Simulation summary

Q: What does GGA-PBEsol give for Al₃Ga₃PN₅ (P1)?
A: The mean interatomic distance between aluminum and its 3 nearest neighbouring atoms is 1.925 angstrom.

Q: What does GGA-PBEsol give for Al₂InGaN₃As (Amm2)?
A: The mean interatomic distance between aluminum and its 3 nearest neighbouring atoms is 1.929 angstrom.